DFT results

At the r2SCAN+rVV10 level, CaLa₂Te₃ in P3̄m1, #164 shows a maximum ρλ over the transport axes of 94.7 ×10⁻¹⁶ Ω m².
At the r²SCAN level, Pt₂RhGa in P4/mmm, #123 shows a maximum ρλ over the transport axes of 9.57 ×10⁻¹⁶ Ω m².
According to r2SCAN+rVV10, BaPtBi in C2/m has a maximum ρλ over the transport axes of 142 ×10⁻¹⁶ Ω m².
At the r²SCAN level, NbWSi in Pnma shows a maximum ρλ over the transport axes of 16.9 ×10⁻¹⁶ Ω m².
At the r²SCAN level, Tb2Al3Ge4 in Cmce shows a maximum ρλ over the transport axes of 71.7 ×10⁻¹⁶ Ω m².
According to r²SCAN, Hf₆PdIn₂ in P6̄2m, #189 has a maximum ρλ over the transport axes of 59.3 ×10⁻¹⁶ Ω m².
According to r²SCAN, CaPt₂Sn in P6₃/mmc, #194 has a maximum ρλ over the transport axes of 16.5 ×10⁻¹⁶ Ω m².
According to r²SCAN, Mg2Ag2Au3 in C2/m has a maximum ρλ over the transport axes of 15.0 ×10⁻¹⁶ Ω m².
At the r²SCAN level, Co2Rh4Ir3 in C2/m shows a maximum ρλ over the transport axes of 12.9 ×10⁻¹⁶ Ω m².
According to r²SCAN, Ru2GaSn in P4/mmm has a maximum ρλ over the transport axes of 11.5 ×10⁻¹⁶ Ω m².
At the r²SCAN level, Ca₅Ge₃F in I4/mcm, #140 shows a maximum ρλ over the transport axes of 88.2 ×10⁻¹⁶ Ω m² and a spin polarization of the current of -62 %.
According to r²SCAN, Mn₂Fe₂IrPtAl₂ in P4̄m2, #115 has a maximum ρλ over the transport axes of 36.5 ×10⁻¹⁶ Ω m² and a spin polarization of the current of 13 %.
At the r²SCAN level, Sr₂MgPd₄Ge₃ in P4̄m2, #115 shows a maximum ρλ over the transport axes of 24.1 ×10⁻¹⁶ Ω m².
According to r²SCAN, Ca2RuIr3Ge4 in P-4m2 has a maximum ρλ over the transport axes of 32.7 ×10⁻¹⁶ Ω m².
At the r²SCAN level, La₂RhPt₄Ga₃ in P4̄m2, #115 shows a maximum ρλ over the transport axes of 24.5 ×10⁻¹⁶ Ω m².
According to r2SCAN+rVV10, BaNi in R3̄m, #166 has a maximum ρλ over the transport axes of 64.7 ×10⁻¹⁶ Ω m².
At the r²SCAN level, CaMgPtGa in C2/m shows a maximum ρλ over the transport axes of 25.5 ×10⁻¹⁶ Ω m².
At the r²SCAN level, Mg₇Zn in I4/mmm, #139 shows a maximum ρλ over the transport axes of 9.60 ×10⁻¹⁶ Ω m².
According to r²SCAN, Ba6Pd2AgAu in R3 has a maximum ρλ over the transport axes of 63.1 ×10⁻¹⁶ Ω m².
At the r²SCAN level, BaAuZn₂ in Cmcm, #63 shows a maximum ρλ over the transport axes of 32.7 ×10⁻¹⁶ Ω m².
According to r²SCAN, Mg6Pt5Ag in P2/m has a maximum ρλ over the transport axes of 18.3 ×10⁻¹⁶ Ω m².
According to r²SCAN, Sr₂Rh₂Cu₃ in C2/m, #12 has a maximum ρλ over the transport axes of 43.5 ×10⁻¹⁶ Ω m².
At the r²SCAN level, CoNi₂Rh in I4/mmm, #139 shows a maximum ρλ over the transport axes of 7.13 ×10⁻¹⁶ Ω m² and a spin polarization of the current of 26 %.
At the r²SCAN level, NbV₃W₂ in Cmmm, #65 shows a maximum ρλ over the transport axes of 6.47 ×10⁻¹⁶ Ω m².
According to r²SCAN, ScAuGaAl in Pmmm, #47 has a maximum ρλ over the transport axes of 12.0 ×10⁻¹⁶ Ω m².
According to r²SCAN, Mg₅Au₄Al in P4/mmm, #123 has a maximum ρλ over the transport axes of 10.9 ×10⁻¹⁶ Ω m².
According to r²SCAN, Sc₂P in Pnma, #62 has a maximum ρλ over the transport axes of 40.2 ×10⁻¹⁶ Ω m² and a spin polarization of the current of 5 %.
According to r²SCAN, Ni₂ZrGa in P6₃/mmc, #194 has a maximum ρλ over the transport axes of 14.9 ×10⁻¹⁶ Ω m².
According to r²SCAN, Ta₂NiSi in Amm2, #38 has a maximum ρλ over the transport axes of 18.9 ×10⁻¹⁶ Ω m².
According to r²SCAN, SrPt₂Al in Pnma, #62 has a maximum ρλ over the transport axes of 30.9 ×10⁻¹⁶ Ω m².
According to r²SCAN, Sc₃CuAu₂In₃ in P6̄2m, #189 has a maximum ρλ over the transport axes of 199 ×10⁻¹⁶ Ω m².
At the r²SCAN level, LaHfNi10 in Pmmm shows a maximum ρλ over the transport axes of 20.6 ×10⁻¹⁶ Ω m² and a spin polarization of the current of 11 %.